When Cu-doped Mo(110) with 0.25 ML Cu substituted in the surface layer is calculated with r2SCAN+rVV10 (remark: the added element's arrangement is assumed), the first moment of the d-projected DOS of top-layer Cu, relative to the Fermi level is -2.76 eV and the first moment of the d-projected DOS of top-layer Mo, relative to the Fermi level is -0.18 eV.

We ran r2SCAN+rVV10 on Cu-doped W(110) with 0.25 ML Cu substituted in the surface layer (remark: the added element's arrangement is assumed) and found that its first moment of the d-projected DOS of top-layer Cu, relative to the Fermi level is -2.79 eV and its first moment of the d-projected DOS of top-layer W, relative to the Fermi level is 0.02 eV.

When Zr-doped Cu(100) with 0.25 ML Zr substituted in the surface layer is calculated with r2SCAN+rVV10 (remark: the added element's arrangement is assumed), the first moment of the d-projected DOS of top-layer Cu, relative to the Fermi level is -2.87 eV and the first moment of the d-projected DOS of top-layer Zr, relative to the Fermi level is 0.55 eV.

We ran r2SCAN+rVV10 on a pseudomorphic Cu monolayer on Ir(111) (remark: the added element's arrangement is assumed) and found that its first moment of the d-projected DOS of top-layer Cu, relative to the Fermi level is -2.29 eV.

We ran r2SCAN+rVV10 on Cu-doped Ta(110) with 0.25 ML Cu substituted in the surface layer (remark: the added element's arrangement is assumed) and found that its first moment of the d-projected DOS of top-layer Cu, relative to the Fermi level is -2.94 eV and its first moment of the d-projected DOS of top-layer Ta, relative to the Fermi level is 1.08 eV.